First-principles data

HSE06 run on CaLaO2(NO2) (Cm) finished: computed direct band gap = 3.64 eV, crystallographic density D_x = 3.97 g/cm³, ΔE vs. competing phases = 85 meV atom⁻¹
HSEsol run on monoclinic Ag3Al3Mg8S14 (P21, No. 4) finished: computed direct band gap = 3.81 eV, crystallographic density D_x = 2.86 g/cm³, ΔE vs. competing phases = 27 meV atom⁻¹
HSE06 run on orthorhombic K2PdTe2 (Cmc21, No. 36) finished: computed direct band gap = 1.90 eV
r2SCANh run on orthorhombic FO3Ti2 (Amm2, No. 38) finished: computed direct band gap = 1.21 eV, crystallographic density D_x = 4.12 g/cm³ [observed: FO3Ti2 (rutile, P42/mnm): density 4.26 g/cm³ (X-ray density, X-ray cell)]